orthorhombic chromium orthovanadate was studied in HSE06 (on a learned potential's structures, which DFT didn't relax again where its forces were small, with any size correction from that potential's own relaxations, and in HSE06's lattice), where its migration barrier for interstitial H in all three directions, by HSE06 equals 1.533 eV.
Within HSE06 (on a learned potential's structures, which DFT didn't relax again where its forces were small, with any size correction from that potential's own relaxations, and in HSE06's lattice), tetragonal TaVO$_4$ (space group I4$_1$md) is found to have a migration barrier for interstitial H in all three directions, by HSE06 of 1.048 eV.
scheelite-type samarium vanadate (ion: H, by: interstitial, directions: 3) was studied in a search for hops corrected in HSE06 (with a learned potential, which alone relaxed some or all structures), where its migration barrier for interstitial H in all three directions, by HSE06 equals 0.593 eV.
Within a search for hops corrected in HSE06 (with a learned potential, which alone relaxed some or all structures), Sc3Ga5O12 (space group Ia-3d) is found to have a migration barrier for interstitial H in all three directions, by HSE06 of 0.625 eV.
NbVO4 (space group P21/c) was studied in a search for hops corrected in HSE06 (with a learned potential, which alone relaxed some or all structures), where its migration barrier for interstitial H in all three directions, by HSE06 equals 1.466 eV.
Within a search for hops corrected in HSE06 (with a learned potential, which alone relaxed some or all structures), theta-aluminum oxide is found to have a migration barrier for interstitial H in all three directions, by HSE06 of 1.308 eV.
Within a search for hops corrected in HSE06 (with a learned potential, which alone relaxed some or all structures), orthorhombic Gd$_3$AlO$_6$ (space group Cmc2$_1$) is found to have a migration barrier for interstitial H in all three directions, by HSE06 of 0.711 eV.
Within HSE06 (on a learned potential's structures, which DFT didn't relax again where its forces were small, with any size correction from that potential's own relaxations, and in HSE06's lattice), rhombohedral MgZrO$_3$ (magnesium zirconate) (space group R3c) is found to have a migration barrier for interstitial H in all three directions, by HSE06 of 0.729 eV.